{"formula": "substitutional Sn on Ni sites at the (011) twin boundary of MnP-type NiSi", "case": "1 solute atom per 0.66 nm²", "xc": "RPBE", "remark": "not checked against measurements", "segregation energy from a substitutional site in bulk NiSi (negative if bound) (most stable site) [eV]": -0.82}